Computed values

a mean-field microkinetic model on r²SCAN+rVV10//rev-vdW-DF2 (worse than guessing on published processes) predicts that thermal atomic layer deposition of Ru on Ru(0001) from RuH2(PF3)4 and N2O, with RuH2(PF3)4 dosed first (doses: 10 Pa for 2 s then 100 Pa for 10 s, with 5 s purges) (remark: this model missed its lab check; unlimited, CVD-like growth from an endless supply of gas; not yet steady) has a net GPC (Ru, 100 °C) of 0.29 atoms/nm² and a net GPC (Ru, 200 °C) of 0.41 atoms/nm².
a mean-field microkinetic model on r²SCAN+rVV10//rev-vdW-DF2 (worse than guessing on published processes) gives thermal RuSi ALD with [RuCl2(CO)3]2 in the first half-cycle and SiH3Cl in the second on the Ru/Si-terminated RuSi(110) substrate (CsCl structure type) (doses: 10 Pa for 2 s then 100 Pa for 10 s, with 5 s purges) (remark: this model missed its lab check; growth from the precursor alone may be false; the model has no sink for the precursor's carbon, so any that stays limits growth; some by-products' volatility is assumed; self-limited growth, off the film's composition) a net GPC (Ru, 200 °C) of 12 atoms/nm² and a net GPC (Si, 200 °C) of 19 atoms/nm².